Simulation summary

Pt5Al in P4/mmm; MGGAC; electronic DOS in a window of about ±0.2 eV centered on the Fermi energy 0.999 states/eV per atom
MoSi3C4(010) slab in Cm, 6.1 Å film; PET-OMat-S (machine-learned potential); surface energy γ 2.04 J/m^2
WPdNi2Ge2 in P4mm, neutral germanium on the palladium site, 24-atom cell, from the pure elements; PET-OMat-S (machine-learned potential); ΔE_f 1.43 eV
Mo4SSe2Te5 in P3m1, neutral Mo vacancy (site 1 of 4), 36-atom cell, from the pure elements; r2SCAN+rVV10; ΔE_f 3.78 eV
Lu4B3C4 in P2/m, neutral carbon vacancy (site 1 of 2), 44-atom cell; HSE06; electronic DOS in a window of about ±0.4 eV centered on the Fermi energy 0.163 states/eV per atom
MgZn2NiO4 in Cmmm; vdW-DF-cx+U+SOC; net magnetic moment μ 0.25 μB per atom
Ni2AuSn in I4/mmm, (101) surface, 4.4 Å film; r2SCAN; electron work function 4.65 eV
La2Ni2Au in Cmmm; MGGAC; electronic DOS in a window of about ±0.2 eV centered on the Fermi energy 0.777 states/eV per atom
Mn2Ga in I4/mmm; PBEsol; average volume per atom 11.3 Å3/atom
MgCu2SiS4 in Pmn21, boron substitutional on copper, 1 in 8; r2SCAN; unit-cell edge length a 7.411 angstrom; unit cell dimension b 6.669 angstrom; unit-cell parameter c 5.941 angstrom; average distance from the dopant site to its 4 nearest neighbors 1.964 angstrom; per-atom volume change ΔV/V_0 -1.807 %
SrCa2Au3(101) slab in P4/mmm, 10.3 Å film; WC; electron work function 2.17 eV
Sr2ScZrO6 in P21/c, (010) surface, 5.8 Å film; PBEsol; surface energy γ 1.06 J/m^2
HfZr4CN4 in I4mm, arsenic substitutional on nitrogen (site 2 of 4), 1 in 20; HSE06; substitutional energy 4.53 eV
Ta9As2Te16 in P1, middle pair; r2SCAN+D3(BJ) (remark: doubtful: the cells may differ in a second way, such as a distortion that only some of them made, so their differences needn't come from the stated change); energy change ΔE on forming the pair from isolated defects 0.183 eV
ordered Ta0.25Nb1.75C in Cm, close pair; PBEsol; electronic DOS in a window of about ±0.4 eV centered on the Fermi energy 0.460 states/eV per atom
Sn3WSe8 in P-3m1; optB88-vdW (remark: doubtful: it includes the strain energy of another functional's geometry); ΔH_mix relative to SnSe2 (P-3m1) and WSe2 (P-3m1) 18.89 meV per atom
YInI6 in C2; rVV10; m_e* 1.09 m_e
PtNiGa(100) slab in C2/m, 12.0 Å film; PBEsol; surface energy γ 1.82 J/m^2
SrS3(100) slab in P-421m, 16.6 Å film; HSE06; average nearest-neighbour interatomic distance 2.305 angstrom; distance between the top and bottom atomic planes of the slab 16.04 angstrom; shortest interatomic distance d_min 2.047 angstrom
TaMo(010) slab in C2/m, 4.5 Å film; PBEsol; electronic DOS in a window of about ±0.2 eV centered on the Fermi energy 1.350 states/eV per atom
U2RuC2 in I4/mmm; PBEsol; electronic DOS in a window of about ±0.4 eV centered on the Fermi energy 1.593 states/eV per atom; spin polarisation near the Fermi level 7.29 %; largest atomic spin magnetic moment 0.117 μ_B
In3Ga3Se4Te2 in Cm, atomically thin sheet, 1 layer; r2SCAN+D3(BJ); hole eff. mass (directional harmonic avg.) 0.287 m_e
ordered In0.375Al0.625N in Cm, tin substitutional on aluminum (site 4 of 5), 1 in 10; r2SCAN (remark: doubtful); total magnetic moment per cell 0.333 μ_B; largest atomic spin magnetic moment 0.049 μ_B
Ge4Zn2O4BrCl3 in P1; r2SCAN+rVV10; calculated band gap E_g 2.70 eV
VPt3 in Pm-3m, tantalum substitutional on platinum, 1 in 24; r2SCAN; substitutional energy -0.43 eV
MgCr3VS8 in R3m, titanium substitutional on chromium, 1 in 6; GW (G₀W₀@r2SCAN); calculated maximum gap around the Fermi energy 1.141 eV; calculated E_LUMO − E_HOMO 1.141 eV
HfTa3V4C8 in Pm, molybdenum substitutional on vanadium (site 2 of 4), 1 in 8; PBEsol; substitutional energy 0.97 eV
PdAu14In in Amm2, neutral gold vacancy (site 2 of 7), 32-atom cell, from the pure elements; MACE-MPA-0 (machine-learned potential); ΔE_f 0.52 eV
K2Ir2Te3Se in Cm; r2SCAN; average distance from Te to its 3 nearest neighbors 2.679 angstrom; average distance from Se to its 3 nearest neighbors 2.619 angstrom
Cd2Hg2SSe3 in Pm, neutral selenium vacancy (site 3 of 3), 32-atom cell, from the pure elements; PBEsol; ΔE_f 1.95 eV
Hf3Zr2CN4 in R3m, neutral nitrogen vacancy (site 2 of 4), 30-atom cell, from the pure elements; SOGGA (remark: doubtful: it includes the strain energy of another functional's geometry); ΔE_f 3.36 eV
Fe5Ga2Si in I4/mmm; PBEsol; unit-cell edge length a 3.933 angstrom; unit-cell parameter c 11.29 angstrom